Simulation summary

Electron transport in tetragonal Sr$_3$SnTe$_4$ in P4/mmm was studied in HSE06+SOC, where its maximum S²σ/τ at room temperature equals 15 ×10¹⁰ W/(m K² s), its maximum S²σ/τ at 600 K equals 47 ×10¹⁰ W/(m K² s) and its maximum S²σ/τ at 900 K equals 83 ×10¹⁰ W/(m K² s).

CsCr5S8 in C2/m (at 600 K) was studied in r2SCAN, where its cubic anharmonic force as a percentage of the harmonic force at classical thermal displacements equals 22, its percentage contribution of four-phonon processes to the scattering of heat-carrying phonons equals 14 and its Wigner coherence term as a percentage of total κ$_L$ equals 7.

Within r2SCAN, orthorhombic Zn$_3$CrN$_4$ in Pmn2$_1$ (at a temperature of 300 K) is found to have a 50% thermal conductivity accumulation frequency of 59 cm⁻¹ and a 90% thermal conductivity accumulation frequency of 105 cm⁻¹.

BaPdRhO6 in P312 was studied in r2SCAN, where its average phonon frequency of the Ba atoms equals 87 cm⁻¹, its average phonon frequency of the Pd atoms equals 250 cm⁻¹, its average phonon frequency of the Rh atoms equals 260 cm⁻¹ and its average phonon frequency of the O atoms equals 426 cm⁻¹.

Within r2SCAN+U, rhombohedral Mg$_2$FeTaO$_6$ in R3 (at a temperature of 600 K) is found to have a cubic anharmonic force as a percentage of the harmonic force at classical thermal displacements of 21, a percentage contribution of four-phonon processes to the scattering of heat-carrying phonons of 8 and a Wigner coherence term as a percentage of total κ$_L$ of 16.

Within r2SCAN+SOC, AlB2-type TiB$_2$ in P6/mmm (remark: The undoped crystal's own electrons and holes change the coefficient by 10 μV/K or more up to 10²¹ per cm³ at 300 K, up to 10²¹ at 600 K and up to 10²¹ at 900 K, and the second set's often at heavier doping and lower temperature too. Those values, of which some even have their sign reversed, hang on the overlap, and on giving electrons and holes the same relaxation time. r2SCAN can close a real gap) is found to have an intrinsic σ/τ at room temperature of 280 ×10¹⁸ per Ω m s, an intrinsic σ/τ at 600 K of 280 ×10¹⁸ per Ω m s and an intrinsic σ/τ at 900 K of 280 ×10¹⁸ per Ω m s.

Within r2SCAN, AuCrS2 in R-3m is found to have a √⟨u_c²⟩ of Au at 298 K of 0.067 angstrom, an rms thermal displacement of Au atoms normal to the c axis at 298 K of 0.146 angstrom, a √⟨u_c²⟩ of Cr at 298 K of 0.071 angstrom, an rms thermal displacement of Cr atoms normal to the c axis at 298 K of 0.074 angstrom, a √⟨u_c²⟩ of S at 298 K of 0.066 angstrom and an rms thermal displacement of S atoms normal to the c axis at 298 K of 0.082 angstrom.

Within r2SCAN+SOC, hole carriers in monoclinic SrTa$_2$O$_6$ in C2/m is found to have a thermopower S with 1e+18 carriers/cm³ at 900 K of 855 μV K⁻¹, a thermopower S with 1e+19 carriers/cm³ at 900 K of 656 μV K⁻¹, a thermopower S with 1e+20 carriers/cm³ at 900 K of 458 μV K⁻¹ and a thermopower S with 1e+21 carriers/cm³ at 900 K of 263 μV K⁻¹.